Computed values

r²SCAN+rVV10 on rescaled r²SCAN geometries predicts that the bound F–vacancy pair, with the vacancy on the Ta site, in TaN (tantalum mononitride) in P-62m (the lowest of the inequivalent Ta sites, F next to 3 Ta and 6 N, including the vacancy's formation, F taken from HF with release of H2, removed Ta referred to the pure element) (remark: not checked against measurements) has a solution energy E_sol excluding zero-point energy of 3.02 eV and a ΔE_sol (with r2SCAN ZPE correction) of 3.00 eV.
HSE06 ΔSCF on r²SCAN+rVV10 geometries gives a surface Hf atom (bonded to 6 O, and to O of the adsorbate; 3.3 Å below the adsorbate-free surface's top heavy atom) beside intact adsorbed EtOH on amorphous HfO2 with 6.7 OH per nm² (coverage 0.84 per nm²) (remark: its lab check passed, but had no case like this; one small patch, and a learned potential made the glass; less sure for a transition metal in a compound) a Hf 4f7/2 core-level shift with respect to the substrate line of 0.30 eV.
r²SCAN with HSE06 band edges gives La-site vanadium in hexagonal lanthana (with the pure elements as reservoirs) (remark: not checked against measurements) a defect formation energy with EF halfway between the VBM and CBM of 2.74 eV and a q minimizing the formation energy E_f(q) at EF = Eg/2 above the VBM of 2 e.
r²SCAN predicts that interfacial Cu in the Rh(111)/Ti-TiN(111) coincidence interface (Ti-terminated TiN) (one solute atom per 1.00 nm², matched at 16:13 surface cells, rotated by 13.9°, TiN strained by -0.4% and -0.4%) (remark: this method missed its lab check; an idealized interface, with no sites tried inside the TiN; the conductor would break within itself first) has a Rice-Wang change in work of separation per solute atom, solute on the TiN fracture surface (negative if embrittling) of 0.15 eV and a change in work of separation per unit area, solute on the TiN fracture surface of 0.02 J/m².
RPBE//r²SCAN+rVV10 gives the reaction Hacac → C5H7O2* + H* (by C-H scission, with further changes of bonds; Hacac = acetylacetone (enol)) on bare C54-TiSi2(001) (1.57 nm² cell) (remark: not checked against measurements; other bonds change too; the slab has a lower form) a ΔE, separated reactants → adsorbed products of 0.58 eV.
self-consistent HSE06 on r²SCAN+rVV10 geometries gives a shorted capacitor of wurtzite Al0.67Sc0.33N (0001) between W-ended WN(0001) electrodes (8 cation planes thick, ordered alloy with zigzag chains of the rarer cation, NiAs-type WN strained to fit the film, abrupt single-domain model) (remark: the same calculation in HSE06 missed its lab check; a hybrid is unreliable in the metal) an n-type Schottky barrier with polarisation pointing away from the interface of 0.99 eV, a conduction-band offset from the electrode Fermi level (P toward the interface) of 1.99 eV, a hole barrier height for polarization directed away from the interface of 3.27 eV and a hole injection barrier at the electrode to which the polarization points of 2.27 eV.
HSE06 + a hydrogenic model with r²SCAN's band mass gives Ge-site Sb in rutile germania (remark: the host's gap may be too narrow; this method missed its lab check) a (0/1+) CTL above the VBM of 3.78 eV and a (0/1+) CTL below the CBM of 0.02 eV.
rev-vdW-DF2//r²SCAN+rVV10 predicts that HCl adsorbed on GaAs(100)-(2×2), ending in As-S pairs (coverage 0.78 per nm², intact) (remark: not checked against measurements) has an energy of adsorption, negative when adsorption is favorable of -0.35 eV.